Calculated properties

| formula | space group | measured | theory | result |
|---|---|---|---|---|
| AgAlSiO₄ | I4̄ | - | GGA-PBEsol | bulk modulus 87 GPa |
| SrN₆ | Fddd | - | SG4 | volume 14.9 Å³ per atom |
| In4GaSb5 | I-4 | Ga0.2In0.8Sb (alloy, F-43m): band gap = 0.23 eV (polycrystal, 300 K, electrical and optical) | HSEsol | calculated smallest direct gap 0.238 eV |
| ScCu4Ga | F-43m | - | r2SCAN+rVV10 | calculated band gap 0.00 eV |